{"compound": "NiSiAsP2", "space_group": "Cm, no. 8", "method": "r2SCAN", "nearest neighbours (P–P) [Å]": 2.25, "nearest neighbours (Ni–Si) [Å]": 2.27, "nearest neighbours (As–P) [Å]": 2.35}